First-principles data

formula & system & functional & remark & Voronoi volume of the Ti solute [Å³] \\
\hline
Ti in place of Ru at the RuAl(110) / 3C-SiC(111) (Si-terminated) coincidence interface & lowest-energy site, one solute atom per 1.64 nm², 13:20 surface unit cell match, twist angle 16.1°, SiC strain 0.8% and -1.3% & r²SCAN & an idealized interface, with no sites tried inside the SiC; the host has moments that may be an artifact & 15.0 \\